Computed values

## TiMo2TaS8 in P-6m2, neutral Mo vacancy, 36-atom cell
rVV10 results
mean outward shift of the defect site's first shell of neighbours: 0.035 Å
largest shift of a host atom: 0.354 Å

## GaPdY in Pnma, (001) surface, 7.5 Å thick film
HSE06 results
density of states within about 0.2 eV of the Fermi level: 0.563 states/eV per atom

## Br2CsKO8 in R-3m
LAK results
mean electron mass: 0.68 m_e

## TiW in R3, point defect Nb_{Ti} (12-fold site), substituted fraction x = 1/16
optB88-vdW results
density of states within about 0.4 eV of the Fermi level: 1.115 states/eV per atom

## Br4KOOs in C2/m, two-dimensional (2D) nanosheet, 1L nanosheet
LDA results
work function: 6.54 eV

## AgBiMg in P4/nmm, (001) surface, 6.9 Å thick film
PBEsol results
calculated band gap: 0.00 eV

## SrPdAl3, (100) film, about 13 Å thick, with Ga for the outermost Al
PBEsol results
mean distance to the nearest neighbour: 2.660 Å
height between the outermost atoms: 10.99 Å
distance from a replaced site to the nearest atom of the rest of the film: 2.506 Å

## AuBr4K2 in P4/mmm
r²SCAN results
density of states within about 0.4 eV of the Fermi level: 0.310 states/eV per atom

## Y2ScInN4 in Cmmm, neutral In vacancy, 32-atom cell
SCAN+rVV10 results
remark: doubtful: the moment doesn't fit the electron count, so bands are partly filled on this k-mesh
net spin moment of the cell: 2.395 μB
largest spin moment on one atom: 0.288 μB

## AsCuGeZr in P4/nmm, point defect Ni_{Cu}, substituted fraction x = 1/8
LDA results
density of states within about 0.4 eV of the Fermi level: 0.221 states/eV per atom

## In2IrZn in P63/mmc, (11-20) surface, 11.1 Å thick film
HSE06 results
density of states within about 0.2 eV of the Fermi level: 0.299 states/eV per atom

## Mn2AlO6, (10-10) film, about 8 Å thick (on the ordered crystal's own axes), with Cr for the outermost Mn
PBEsol results
electron affinity: 6.47 eV

## BaPtPd2 in C2/m, neutral Pd vacancy, 36-atom cell, from the pure elements
r²SCAN+rVV10 results
remark: doubtful: it includes the strain energy of another functional's geometry
defect formation energy: 1.59 eV

## BiO3Y in R-3, (0001) surface, 14.8 Å thick film
MS1 results
ionization energy: 6.13 eV

## BaIn3Bi2 in C2/m
r²SCAN results
elastic Debye temperature: 123.8 K

## TaVN in P3m1
MVS results
density of states within about 0.4 eV of the Fermi level: 0.509 states/eV per atom

## Pb6S5Te in P2/m, (110) surface, 3.7 Å thick film
HSE06 results
surface energy: 0.40 J/m2

## Ag2MgS4Sn in P-42m, point defect Cd_{Ag}, substituted fraction x = 1/8
SevenNet-l3i5+D3(BJ) (machine-learned potential) results
substitution energy: -0.77 eV

## Ta2V6Pd in Immm
PET-OMat-S (machine-learned potential) results
shear modulus (Hill average): 47.26 GPa
Young's modulus (Hill average): 130.3 GPa
highest zone-centre vibration of the computed cell: 268.7 cm⁻¹
energy of mixing from Ta8Pd and V8Pd in the I4/mmm structure: 24.18 meV/atom
Poisson's ratio (Hill average): 0.378
longitudinal speed of sound in a polycrystal: 4.984 km/s

## In3Pd12Pt in P4/mmm, point defect Hg_{In} (site 1 of 2), substituted fraction x = 1/6
PET-OMat-S (machine-learned potential) results
substitution energy: 1.36 eV

## AsNi3S, (010)-oriented film, approximately 13 Å thick, indexed in the ordered unit cell, with Te on the outermost S sites
HSE06 results
calculated band gap: 0.00 eV

## HfN2W3 in P4mm
rev-vdW-DF2 results
density of states within about 0.4 eV of the Fermi level: 0.316 states/eV per atom

## AsBeHSr in P3m1, neutral point defect H_{i}, 36 atoms per supercell, pure elements as reference
LDA results
remark: doubtful: it includes the strain energy of another functional's geometry
defect formation energy: 1.13 eV

## majindeite (Mg2Mo3O8), point defect Bi_{Mg} (6-fold site), substituted fraction x = 1/4
r²SCAN+D3(BJ) results
remark: doubtful: this method may have relaxed the cell to another structure than the given one
substitution energy: 4.48 eV